GGA-PBEsol run on CoAl2 (P-3m1, #164), under 2 GPa pressure finished: mean density of states in a window of roughly ±0.2 eV centred on EF = 0.612 states/eV per atom, spin polarization P close to the Fermi level = -2.20 %, highest spin magnetic moment among all atomic sites = 0.402 μ_B
optB86b-vdW run on WC (Cmcm, #63) finished: mean density of states in a window of roughly ±0.2 eV centred on EF = 0.425 states/eV per atom, mean Fermi speed = 7.090 10⁵ m/s
r²SCAN run on B2 HfRu (Pm-3m) finished: mean density of states in a window of roughly ±0.2 eV centred on EF = 0.176 states/eV per atom
GGA-PBE run on Mn3Co3Pt2 (P-4m2), -0.5% uniaxial strain along [001] finished: mean density of states in a window of roughly ±0.2 eV centred on EF = 1.475 states/eV per atom, spin polarization P close to the Fermi level = -7.52 %, highest spin magnetic moment among all atomic sites = 3.245 μ_B, E_strained − E_unstrained = 0.110 meV/atom, σ (uniaxial, tension positive) = -0.576 GPa
DFT-LDA run on ScSn3Ge4 (Pm-3m) (remark: doubtful) finished: mean density of states in a window of roughly ±0.2 eV centred on EF = 0.595 states/eV per atom
r²SCAN run on Zr2VWSe8, sheet, +3.6% biaxial strain in its plane (remark: not the ground state) finished: mean density of states in a window of roughly ±0.2 eV centred on EF = 0.382 states/eV per atom, spin polarization P close to the Fermi level = 75.72 %, highest spin magnetic moment among all atomic sites = 1.738 μ_B
GGA-PBEsol run on ZnS (Fm-3m), at 12 GPa (remark: doubtful) finished: mean density of states in a window of roughly ±0.2 eV centred on EF = 0.133 states/eV per atom
rSCAN run on NbTiN2 (P-6m2, #187), using the HfTiN2 cell parameters finished: mean density of states in a window of roughly ±0.2 eV centred on EF = 0.537 states/eV per atom, mean Fermi speed = 3.540 10⁵ m/s
rev-vdW-DF2 run on Hf2Ti2CN (Pm, #6) finished: mean density of states in a window of roughly ±0.2 eV centred on EF = 0.557 states/eV per atom
GGA-PBE run on SrPd2As2 (P4/nmm, #129), using the SrAu2As2 cell parameters finished: mean density of states in a window of roughly ±0.2 eV centred on EF = 0.554 states/eV per atom
r2SCAN+rVV10 run on MnCo7 (P4/mmm, #123), under biaxial strain of +3% in the (001) plane finished: mean density of states in a window of roughly ±0.2 eV centred on EF = 0.890 states/eV per atom, spin polarization P close to the Fermi level = -68.96 %, highest spin magnetic moment among all atomic sites = 3.280 μ_B
rev-vdW-DF2 run on FeCoSi4 (R-3m, #166), under 10 GPa pressure finished: mean density of states in a window of roughly ±0.2 eV centred on EF = 0.563 states/eV per atom
DFT-LDA run on delta-WN (P-6m2, #187) finished: mean density of states in a window of roughly ±0.2 eV centred on EF = 0.482 states/eV per atom, mean Fermi speed = 7.378 10⁵ m/s
RPBE run on Mn3Sn (P63/mmc, #194), spin-paired calculation finished: mean density of states in a window of roughly ±0.2 eV centred on EF = 2.442 states/eV per atom
GGA-PBEsol run on ThRh2Si2 (I4/mmm), +2.4% biaxial strain in the (100) plane finished: mean density of states in a window of roughly ±0.2 eV centred on EF = 0.518 states/eV per atom, E_strained − E_unstrained = 16.60 meV/atom, half-trace of the in-plane stress tensor (compression negative) = 6.374 GPa
BLYP run on MoN (P-6m2, #187), using the TaN cell parameters finished: mean density of states in a window of roughly ±0.2 eV centred on EF = 0.611 states/eV per atom, mean Fermi speed = 5.639 10⁵ m/s
SCAN run on fluorite-type PtSn2 finished: mean density of states in a window of roughly ±0.2 eV centred on EF = 0.302 states/eV per atom
LAK run on Ga2NSb (P3m1, #156), under 5 GPa pressure finished: mean density of states in a window of roughly ±0.2 eV centred on EF = 0.225 states/eV per atom, mean Fermi speed = 9.894 10⁵ m/s
WC run on IrAsI, two-dimensional crystal finished: mean density of states in a window of roughly ±0.2 eV centred on EF = 0.821 states/eV per atom
RPBE run on VS2, two-dimensional crystal, in-plane uniaxial ε = +3%, ⊥ shortest lattice translation finished: mean density of states in a window of roughly ±0.2 eV centred on EF = 0.274 states/eV per atom, spin polarization P close to the Fermi level = -13.06 %, highest spin magnetic moment among all atomic sites = 0.893 μ_B
r²SCAN run on CoCu (P63/mmc, #194) finished: mean density of states in a window of roughly ±0.2 eV centred on EF = 0.562 states/eV per atom, mean Fermi speed = 5.049 10⁵ m/s, spin polarization P close to the Fermi level = -52.09 %, highest spin magnetic moment among all atomic sites = 1.989 μ_B
PW91 run on RhNi2AgAl4 (P4/mmm, #123) finished: mean density of states in a window of roughly ±0.2 eV centred on EF = 0.425 states/eV per atom
r²SCAN run on ZrTi2VSi4 (Pmmm, #47), [100], [010] shear strain component = +4.5% finished: mean density of states in a window of roughly ±0.2 eV centred on EF = 0.508 states/eV per atom
optB88-vdW run on TaMoS4 (P-6m2, #187), under biaxial strain of -2.4% in the (0001) plane finished: mean density of states in a window of roughly ±0.2 eV centred on EF = 0.388 states/eV per atom
LDA (VWN) run on Ru9Pt (P-6m2, #187), under 4.5 GPa pressure finished: mean density of states in a window of roughly ±0.2 eV centred on EF = 0.852 states/eV per atom
r²SCAN run on Ir2PtNiSi4 (Pm, #6), under biaxial strain of -2% in the (100) plane finished: mean density of states in a window of roughly ±0.2 eV centred on EF = 0.238 states/eV per atom, E_strained − E_unstrained = 14.03 meV/atom, half-trace of the in-plane stress tensor (compression negative) = -8.032 GPa
r²SCAN run on Hf2Au3In3 (Amm2, #38) finished: mean density of states in a window of roughly ±0.2 eV centred on EF = 0.447 states/eV per atom
DFT-LDA run on ZrTi2TaVN5 (Imm2, #44) finished: mean density of states in a window of roughly ±0.2 eV centred on EF = 0.578 states/eV per atom, spin polarization P close to the Fermi level = 2.27 %, highest spin magnetic moment among all atomic sites = 0.093 μ_B
LAK run on Li2GeMoS6 (R-3) finished: mean density of states in a window of roughly ±0.2 eV centred on EF = 0.118 states/eV per atom
DFT-LDA run on BaPdO2 (P4/mmm, #123) (remark: doubtful) finished: mean density of states in a window of roughly ±0.2 eV centred on EF = 0.467 states/eV per atom
GGA-PBE run on AuVO2 (R-3m, #166) finished: mean density of states in a window of roughly ±0.2 eV centred on EF = 0.452 states/eV per atom, mean Fermi speed = 3.066 10⁵ m/s, spin polarization P close to the Fermi level = 85.89 %, highest spin magnetic moment among all atomic sites = 0.799 μ_B
GGA-PBE run on Al2B2N3As (Pmm2, #25) finished: mean density of states in a window of roughly ±0.2 eV centred on EF = 0.224 states/eV per atom